Simulation summary

Task: estimate the r2SCAN+rVV10//rev-vdW-DF2 result for the decomposition of surface-bound CHCHCHCHCHCH to surface-bound CHCHCHCCHCH and hydrogen adatom on Rh(100) (remark: not checked against measurements).
Answer: energy change of the surface reaction, each species adsorbed on its own -0.12 eV